Calculated properties

## gas-phase reaction Ru(MeCp)2 → Ru(cyclo[C(CH2)CHCHCHCH])(MeCp) + H
PBE0-D3(BJ) results
remark: not checked against measurements
reaction enthalpy at 298 K: 370.4 kJ/mol
reaction entropy at 298 K and 1 bar: 117 J/(mol K)

## H + InCl3 → HCl + InCl2 (abstraction, gas phase)
CCSD(T)//ωB97X-D3(BJ) results
reaction enthalpy at 298 K: -67.9 kJ/mol

## gas-phase reaction SiBr(CH3)3 → SiBr(CH3)2 + CH3
r2SCAN+rVV10//PBE0-D3(BJ) results
remark: not checked against measurements
reaction enthalpy at 298 K: 356.4 kJ/mol

## gas-phase reaction Ga(iPr)3 → GaH(iPr)2 + propene
ωB97M-V//PBE0-D3(BJ) results
remark: not checked against measurements
reaction enthalpy at 298 K: 93.3 kJ/mol
Gibbs energy of reaction at 298 K and 1 bar: 36 kJ/mol
Gibbs energy of reaction at 500 K and 1 bar: -5 kJ/mol
Gibbs energy of reaction at 700 K and 1 bar: -46 kJ/mol